Computed values

ScInN2 in R3m / PBEsol on HSE06 bands + spin-orbit coupling / hole mobility at 300 K (in the basal plane): 36.38 cm²/(V s) / hole mobility at 300 K (along c): 4.982 cm²/(V s) / hole mobility at 300 K (along the stress): 36.38 cm²/(V s) / hole mobility at 300 K (across the stress, on average): 20.68 cm²/(V s)
BN in P-6m2 / rev-vdW-DF2 / shear modulus (Hill average): 95.18 GPa / Young's modulus (Hill average): 232.3 GPa / elastic constant C11: 882.2 GPa / elastic constant C12: 199.7 GPa / elastic constant C13: -0.49 GPa; vs observed: BN (cubic, F-43m): shear modulus = 405 GPa (polycrystal, 298 K, binderless sintered, grain size 2-12 um); BN (hexagonal, P63/mmc): Young's modulus = 85.5 GPa (ceramic, 298 K, hot-pressed, parallel to pressing direction)